Crystal & Space group & System & Functional & Remark & Result \\
\hline
barium hexafluorostannate & R$\bar{3}$ & hole carriers & HSE06 + spin-orbit coupling & The holes are so heavy that they may hop rather than move in bands, which the calculation assumes & Seebeck coefficient at 600 K (doping 1e+18 per cm³) 939 μV/K; Seebeck coefficient at 600 K (doping 1e+19 per cm³) 741 μV/K; Seebeck coefficient at 600 K (doping 1e+20 per cm³) 542 μV/K; Seebeck coefficient at 600 K (doping 1e+21 per cm³) 343 μV/K \\
trigonal InGeTe$_{3}$ & P-31m, No. 162 & hole-type charge carriers & HSE06 + spin-orbit coupling & - & Seebeck coefficient at 600 K (doping 1e+18 per cm³) 515 μV/K; Seebeck coefficient at 600 K (doping 1e+19 per cm³) 326 μV/K; Seebeck coefficient at 600 K (doping 1e+20 per cm³) 189 μV/K; Seebeck coefficient at 600 K (doping 1e+21 per cm³) 96 μV/K \\
orthorhombic SnCaSr & Pnma, No. 62 & hole-type charge carriers & HSE06 + spin-orbit coupling & - & Seebeck coefficient at 600 K (doping 1e+18 per cm³) 533 μV/K; Seebeck coefficient at 600 K (doping 1e+19 per cm³) 353 μV/K; Seebeck coefficient at 600 K (doping 1e+20 per cm³) 172 μV/K; Seebeck coefficient at 600 K (doping 1e+21 per cm³) 53 μV/K \\
orthorhombic MoO$_{2}$Cl$_{2}$·H$_{2}$O & Pmn2$_{1}$, No. 31 & hole-type charge carriers & HSE06 + spin-orbit coupling & - & Seebeck coefficient at 600 K (doping 1e+18 per cm³) 845 μV/K; Seebeck coefficient at 600 K (doping 1e+19 per cm³) 647 μV/K; Seebeck coefficient at 600 K (doping 1e+20 per cm³) 449 μV/K; Seebeck coefficient at 600 K (doping 1e+21 per cm³) 252 μV/K \\
Rh2(SO4)3 & R-3 & electrons & HSE06 + spin-orbit coupling & The electrons are so heavy that they may hop rather than move in bands, which the calculation assumes & Seebeck coefficient at 600 K (doping 1e+18 per cm³) -790 μV/K; Seebeck coefficient at 600 K (doping 1e+19 per cm³) -591 μV/K; Seebeck coefficient at 600 K (doping 1e+20 per cm³) -393 μV/K; Seebeck coefficient at 600 K (doping 1e+21 per cm³) -193 μV/K \\
Sn2SiF8 & C2/m & electrons & r2SCAN + spin-orbit coupling & - & Seebeck coefficient at 600 K (doping 1e+18 per cm³) -734 μV/K; Seebeck coefficient at 600 K (doping 1e+19 per cm³) -536 μV/K; Seebeck coefficient at 600 K (doping 1e+20 per cm³) -338 μV/K; Seebeck coefficient at 600 K (doping 1e+21 per cm³) -138 μV/K \\
orthorhombic Ta$_{2}$Bi$_{2}$CaO$_{9}$ & Cmc2$_{1}$, No. 36 & CB electrons & HSE06 + spin-orbit coupling & - & Seebeck coefficient at 600 K (doping 1e+18 per cm³) -603 μV/K; Seebeck coefficient at 600 K (doping 1e+19 per cm³) -405 μV/K; Seebeck coefficient at 600 K (doping 1e+20 per cm³) -212 μV/K; Seebeck coefficient at 600 K (doping 1e+21 per cm³) -83 μV/K \\
monoclinic K$_{3}$VO$_{10}$S$_{2}$ & P2$_{1}$, No. 4 & CB electrons & r2SCAN + spin-orbit coupling & The electrons are so heavy that they may hop rather than move in bands, which the calculation assumes & Seebeck coefficient at 600 K (doping 1e+18 per cm³) -862 μV/K; Seebeck coefficient at 600 K (doping 1e+19 per cm³) -664 μV/K; Seebeck coefficient at 600 K (doping 1e+20 per cm³) -465 μV/K; Seebeck coefficient at 600 K (doping 1e+21 per cm³) -268 μV/K \\
Al2Te5 & I4/m & holes & HSE06 + spin-orbit coupling & - & Seebeck coefficient at 600 K (doping 1e+18 per cm³) 706 μV/K; Seebeck coefficient at 600 K (doping 1e+19 per cm³) 507 μV/K; Seebeck coefficient at 600 K (doping 1e+20 per cm³) 310 μV/K; Seebeck coefficient at 600 K (doping 1e+21 per cm³) 119 μV/K \\
Tb(HCO2)3 & R3m & electrons & HSE06 & - & Seebeck coefficient at 600 K (doping 1e+18 per cm³) -670 μV/K; Seebeck coefficient at 600 K (doping 1e+19 per cm³) -472 μV/K; Seebeck coefficient at 600 K (doping 1e+20 per cm³) -278 μV/K; Seebeck coefficient at 600 K (doping 1e+21 per cm³) -110 μV/K \\
tetragonal Ag$_{3}$PO$_{4}$ & I-42m, No. 121 & hole-type charge carriers & HSE06 + spin-orbit coupling & - & Seebeck coefficient at 600 K (doping 1e+18 per cm³) 750 μV/K; Seebeck coefficient at 600 K (doping 1e+19 per cm³) 552 μV/K; Seebeck coefficient at 600 K (doping 1e+20 per cm³) 355 μV/K; Seebeck coefficient at 600 K (doping 1e+21 per cm³) 168 μV/K \\
tetragonal ordered CdSn$_{0.5}$Ge$_{0.5}$As$_{2}$ & I-4, No. 82 & hole-type charge carriers & HSE06 + spin-orbit coupling & - & Seebeck coefficient at 600 K (doping 1e+18 per cm³) 461 μV/K; Seebeck coefficient at 600 K (doping 1e+19 per cm³) 329 μV/K; Seebeck coefficient at 600 K (doping 1e+20 per cm³) 172 μV/K; Seebeck coefficient at 600 K (doping 1e+21 per cm³) 73 μV/K \\
triclinic ordered GeSe$_{0.75}$S$_{0.25}$ & P-1, No. 2 & CB electrons & r2SCAN + spin-orbit coupling & The undoped crystal's own electrons and holes change the coefficient by 10 μV/K or more up to 10¹⁸ per cm³ at 900 K, and the second set's often at heavier doping and lower temperature too. Those values hang on the gap, and on giving electrons and holes the same relaxation time. r2SCAN usually makes a gap too narrow. HSE06 gives these bands a gap of 1.43 eV & Seebeck coefficient at 600 K (doping 1e+18 per cm³) -616 μV/K; Seebeck coefficient at 600 K (doping 1e+19 per cm³) -420 μV/K; Seebeck coefficient at 600 K (doping 1e+20 per cm³) -239 μV/K; Seebeck coefficient at 600 K (doping 1e+21 per cm³) -84 μV/K \\
AsOF3 & P1 & holes & HSE06 + spin-orbit coupling & - & Seebeck coefficient at 600 K (doping 1e+18 per cm³) 765 μV/K; Seebeck coefficient at 600 K (doping 1e+19 per cm³) 567 μV/K; Seebeck coefficient at 600 K (doping 1e+20 per cm³) 369 μV/K; Seebeck coefficient at 600 K (doping 1e+21 per cm³) 173 μV/K \\
orthorhombic In$_{2}$YbSe$_{4}$ & Cccm, No. 66 & CB electrons & HSE06 + spin-orbit coupling & - & Seebeck coefficient at 600 K (doping 1e+18 per cm³) -615 μV/K; Seebeck coefficient at 600 K (doping 1e+19 per cm³) -423 μV/K; Seebeck coefficient at 600 K (doping 1e+20 per cm³) -231 μV/K; Seebeck coefficient at 600 K (doping 1e+21 per cm³) -66 μV/K \\
tetragonal Ga$_{2}$ZnGeN$_{4}$ & I-42m, No. 121 & CB electrons & HSE06 + spin-orbit coupling & - & Seebeck coefficient at 600 K (doping 1e+18 per cm³) -380 μV/K; Seebeck coefficient at 600 K (doping 1e+19 per cm³) -193 μV/K; Seebeck coefficient at 600 K (doping 1e+20 per cm³) -61 μV/K \\